DFT results

formula  case  theory  remark  decadic logarithm of the rate coefficient in s⁻¹ for reaction out of the adsorbed state at 250 °C
non-crystalline Si3N4 with 4.3 surface NH2 and 4.3 surface NH per square nanometer  reaction N-H* + butanal → N-(butanal·H)*, 1.16 nm² cell, gas at 10 Pa  transition-state theory on HSE06-D3(BJ)//r2SCAN+rVV10  r2SCAN+rVV10 missed its lab check on sticking probabilities; its edge-sharing tetrahedra may be unusually reactive; one patch of a glass that a learned potential made; the slab has a lower form; with estimated vibrations  3.6
amorphous SiO2 with 4.1×10¹⁴ OH/cm²  reaction [C2H3O2]* + Hf(NEtMe)4 → NEtMe* + [C2H3O2]Hf(NEtMe)3 (Hf(NEtMe)4 = tetrakis(ethylmethylamido)hafnium) at a full inhibitor layer of acetic acid (bound by AcOH + OH* → C2H3O2* + H2O; 3.4 per nm²), less one molecule per cell,, 1.45 nm² cell, gas at 10 Pa  transition-state theory on HSE06-D3(BJ)//r2SCAN+rVV10  not checked against measurements; from a constrained structure, not a true saddle; one patch of a glass that a learned potential made; the slab has a lower form; with estimated vibrations  5.9
amorphous HfO2 with 6.7×10¹⁴ OH/cm²  reaction O-[C4H12NSi]* + HfI4 → O-HfI3* + [C4H12NSi]I at a full inhibitor layer of bis(dimethylamino)dimethylsilane (bound by SiMe2(NMe2)2 + H* → SiC4H12N* + C2H7N; 1.7 per nm²), 1.19 nm² cell, gas at 10 Pa  transition-state theory on optB88-vdW//r2SCAN+rVV10  not checked against measurements; an unconfirmed saddle; one patch of a glass that a learned potential made; with estimated vibrations  -6.2
bare copper(111)  reaction Hf(NEtMe)4 → Hf(NEtMe)3* + NEtMe* (Hf(NEtMe)4 = tetrakis(ethylmethylamido)hafnium) at a full inhibitor layer of 3-hexyne (bound by hexyne → C6H9* + ½ H2; 2.7 per nm²), 1.48 nm² cell, gas at 10 Pa  transition-state theory on rev-vdW-DF2//r2SCAN+rVV10  not checked against measurements; an unconfirmed saddle; with estimated vibrations  -16.0